Simulation summary

shorted capacitor of polar (Pca21) Hf0.5Zr0.5O2 (001) on Ti-ended TiN(111) and under Pd(111), 8 cation planes thick, ordered alloy, rock-salt TiN and fcc Pd strained to fit the film, abrupt single-domain model, polarization counted from cubic fluorite, at the top electrode / r2SCAN+rVV10 (remark: this method missed its lab check; the top electrode is strained by up to 5.4%; includes any change in the interface's bonding) / Δφ_Bn on switching P from pointing toward the electrode to pointing away from it -1.29 eV / effective electrode screening length (λ_eff) -0.103 angstrom